First-principles data

- bulk Ge (Fd-3m) containing S_Ge defects at a site fraction of 0.781% (3.4×10²⁰ cm⁻³), periodically repeated neutral dopants, lattice constants fixed at the undoped r2SCAN values, no SOC, L-point conduction band edge: TASK on r2SCAN geometries (remark: not checked against measurements; the band edge that is followed isn't the host's outermost in this method; its carriers are neither clearly free nor bound) calculated doped-minus-undoped band gap difference using the host-like band edges -0.034 eV